Computed values

InGaZnO4 (amorphous, surface OH: 6.9 nm⁻²), band of the antisymmetric Si-C stretch of CH3 bonded to Si (mixed with the rock of CH3 bonded to Si; 2 modes per cell) at the reacting site after the step O-H* + SiMe3(NMe2) → O-SiMe3* + HNMe2, cell area 1.2 nm²
functional: rev-vdW-DF2
remark: one small patch, and a learned potential made the glass; the product may have lower forms
mean bond distance of the stretching bonds: 1.879 Å

hydroxylated α-cristobalite SiO2(101) (single silanols, 4.9 OH/nm²), band of the Si-O stretch of OH bonded to Si (mixed with the motion of the slab's own bonds; one mode per cell) at the reacting site before the step O-HfBr3* + H2S → O-HfBr2(SH)* + HBr (earlier: HfBr4 binds at O-H and loses Br as HBr), cell area 1.6 nm²
functional: rev-vdW-DF2
mean bond distance of the stretching bonds: 1.634 Å

H-terminated Si(111) (apart from the reaction site), band of the Si-H stretch of SiH bonded to three Si (one mode per cell) at the reacting site after the step Si2H6(g) → Si2H5* + H* (at two neighbouring top atoms (bare Si and bare Si)), cell area 1.2 nm²
functional: rev-vdW-DF2
remark: the product may have lower forms
mean bond distance of the stretching bonds: 1.509 Å

NH2/NH-terminated β-Si3N4(0001) (6.0 NH2 nm⁻², 6.0 NH nm⁻²), band of the Si-C stretch of CH3 bonded to Si (the lower in wavenumber of 2 such; one mode per cell) at the reacting site after the step N-H* + SiMe2(NMe2)2 → N-SiMe(NMe2)2* + CH4, cell area 1.5 nm²
functional: DFT-PBEsol
remark: the product may have lower forms
mean bond distance of the stretching bonds: 1.873 Å